Compound	System	Functional	Remark	Calculated gap of the cell at Γ (before the molecule comes) [eV]
amorphous phase of TeO2	reaction Te-O + H2O → Te-OH + H-O of one molecule with one Te-O bond, for one 1.88 Å Te–O bond selected for low product energy, attacked Te coordinated by 3 O, leaving O by 2 Te, Te–O–Te angle 129°	PBE0-D3(BJ) on r²SCAN+rVV10 geometries	a learned potential made the glass	4.68